- La in place of Hf at the 180° domain wall on (010) in polar orthorhombic (Pca21) HfO2, with the tetragonal pattern kept and the polar layers in register, at -2% biaxial strain across the polar axis, charge -1, defect at (0, 0, 0) of the non-polar parent's cell, one defect per 52 Å² of wall: PBEsol on r2SCAN+rVV10 geometries (remark: not checked against measurements; uncorrected for its images' field, which can attract the wall) magnitude of the defect energy difference between the two domains 0.000 eV
- Sr_Hf defect at the head-to-tail 90° (011) domain wall in Pca21 HfO$_2$, twin variants related by b↔c under (a,c,b), charge q = -2, defect site (0, 0, 0) referred to the nonpolar parent cell, one defect for every 74 Å² of wall: HSE06 on r2SCAN+rVV10 geometries (remark: not checked against measurements; the periodic cell distorts the wall's potential step; uncorrected for its images' field, which can attract the wall) magnitude of the defect energy difference between the two domains 0.001 eV
- Gd in place of Hf paired with a vacancy of O at the 180° domain wall on (100) in polar orthorhombic (Pca21) HfO2, with the tetragonal pattern reversed and the polar layers in register, charge +1, defect at (0, 0, 0) and (0.25, -0.25, 0.25) of the non-polar parent's cell, 3-fold O site, one defect per 51 Å² of wall: PBEsol on r2SCAN+rVV10 geometries (remark: not checked against measurements; uncorrected for its images' field, which can attract the wall) magnitude of the defect energy difference between the two domains 0.015 eV